r2SCAN meta-GGA predicts that the Sr₂MgTeO₆ (011) surface in No. 12 has a surface energy γ of 1.38 J m⁻².
DFT (PBEsol) gives the Zn₃HfTi₂N₆ (112̄0) surface in No. 156 a surface energy γ of 1.50 J m⁻².
r2SCAN+rVV10 gives the Ag₂NOF₇ (1̄13) surface in No. 1 (remark: may be polar) a surface energy γ of 0.29 J m⁻².
r2SCAN meta-GGA gives the C49 titanium disilicide (130) surface in No. 63 a surface energy γ of 1.73 J m⁻².
r2SCAN meta-GGA predicts that the Y₅Ge₆ (151) surface in No. 65 has a surface energy γ of 0.90 J m⁻².
r2SCAN meta-GGA predicts that the MnFe₃Ga (211̄) surface in No. 11 has a surface energy γ of 1.92 J m⁻².
r2SCAN+rVV10 gives the Ga₂SbAs (100) surface in No. 31 a surface energy γ of 0.72 J m⁻².
r2SCAN meta-GGA predicts that the (11-1) surface of YThB5 in C2/c has a surface energy γ of 1.85 J m⁻².
r2SCAN meta-GGA gives the Sr₆CaBi₂F₁₀ (511) surface in No. 65 a surface energy γ of 0.49 J m⁻².
r2SCAN meta-GGA gives the MnFeSi₂ (331) surface in No. 225 a surface energy γ of 1.41 J m⁻².
r2SCAN+rVV10 gives the Cs₂Au₂Cd (001) surface in No. 71 a surface energy γ of 0.21 J m⁻².
r2SCAN meta-GGA gives the (310) facet of SiTe₂ (silicon ditelluride) in No. 72 a surface energy γ of 0.05 J m⁻².
r2SCAN meta-GGA predicts that the (001) facet of InSBr (indium sulfide bromide) in No. 59 has a surface energy γ of 0.03 J m⁻².
r2SCAN+rVV10 gives the (10-2) surface of SOF2 in P21/c a surface energy γ of 0.13 J m⁻².
r2SCAN+rVV10 gives the (111) facet of Si(CN₂)₂ (silicon dicarbodiimide) in No. 224 (remark: perhaps lowered by a distortion) a surface energy γ of 0.95 J m⁻².
r2SCAN meta-GGA gives the TaMoCN (011̄1) surface in No. 156 a surface energy γ of 3.21 J m⁻².
DFT-LDA predicts that the Rb₃Au₃Zn₄ (0001) surface in No. 164 has a surface energy γ of 0.23 J m⁻².
r2SCAN+rVV10 predicts that the (100) surface of MgAl2Te4 in I-4 has a surface energy γ of 0.57 J m⁻².
r2SCAN meta-GGA predicts that the (010) surface of Tl2Ag2HgZn3As4Se12 in P1 has a surface energy γ of 0.31 J m⁻².
r2SCAN meta-GGA predicts that the TlScTe₂ (0001) surface in No. 166 (remark: may be polar) has a surface energy γ of 0.56 J m⁻².
r2SCAN+rVV10 predicts that the Cd₂ZnTe₃ (221) surface in No. 131 (remark: perhaps lowered by a distortion) has a surface energy γ of 0.21 J m⁻².
DFT (PBEsol) predicts that the (112) surface of Ba2SbO4 in I4/mmm has a surface energy γ of 0.38 J m⁻².
r2SCAN meta-GGA gives the Mg₂AuGa₈ (100) surface in No. 123 a surface energy γ of 0.63 J m⁻².
r2SCAN meta-GGA gives the ReRu₂Al₃Ge₂ (110) surface in No. 99 a surface energy γ of 1.85 J m⁻².